Simulation summary

When a two-dimensional crystal of MgAl$_2$Se$_4$ is calculated with DFT (r2SCAN), the ionization potential is 5.20 eV.